Simulation summary

Calculations on bis(tert-butylimido)bis(dimethylamido)molybdenum adsorbed on a full inhibitor layer of (dimethylamino)trimethylsilane (bound by SiMe3(NMe2) + H* → SiC3H9* + C2H7N; 2.8 per nm²), less one molecule per cell, on amorphous SiO2 with 4.1 OH per nm² (1.45 nm² cell) with r2SCAN+rVV10 (remark: not checked against measurements; one patch of a glass that a learned potential made; the slab has a lower form) yield a non-dissociative adsorption energy (negative if bound) of -0.75 eV.
With rev-vdW-DF2//r2SCAN+rVV10, we obtain for imidazole adsorbed on bare W(110) slab (surface cell area 1.13 nm²) (remark: this method missed its lab check on desorption) a non-dissociative adsorption energy (negative if bound) of -2.49 eV.
Calculations on MoO2Cl2 adsorbed on a full inhibitor layer of (dimethylamino)trimethylsilane (bound by SiMe3(NMe2) → SiC5H14N* + ½ H2; 1.9 per nm²) on bare Ru(0001) slab (surface cell area 1.57 nm²) with optB88-vdW//r2SCAN+rVV10 (remark: not checked against measurements; it binds more strongly between the inhibitors) yield a non-dissociative adsorption energy (negative if bound) of -0.98 eV.
With optB88-vdW//r2SCAN+rVV10, we obtain for Hf(NO3)4 adsorbed on (0001) surface of β-Si3N4 with 6.0 OH and 6.0 NH groups per square nanometre (surface cell area 1.50 nm²) (remark: not checked against measurements; includes a surface proton's move; the slab has a lower form) a non-dissociative adsorption energy (negative if bound) of -1.87 eV.
With HSE06-D3(BJ)//r2SCAN+rVV10, we obtain for HfCl4 adsorbed on a full inhibitor layer of trimethoxy(phenyl)silane (bound by SiPh(OMe)3 + H* → SiC8H11O2* + CH4O; 2.5 per nm²) on amorphous HfO2 surface bearing 6.7 OH groups per nm² (surface cell area 1.19 nm²) (remark: not checked against measurements; one patch of a glass that a learned potential made) a non-dissociative adsorption energy (negative if bound) of -1.05 eV.